At the hybrid DFT (HSE06) level, thallium tantalum selenide (Tl3TaSe4) (space group I-43m, cubic) shows a formation energy per atom of -0.68 eV/atom.

At the DFT (r2SCAN) level, La3CaAu (space group Pm-3m, cubic) shows a formation energy per atom of -0.13 eV/atom.

At the PET-OMat-S (machine-learned potential) level, ordered Mg0.25Hg0.5Zn0.25Te (space group I-42m, tetragonal) shows a formation energy per atom of -0.41 eV/atom.

According to DFT-LDA, Al2ZnGeN4 (space group I-4, tetragonal) has a formation energy per atom of -1.16 eV/atom.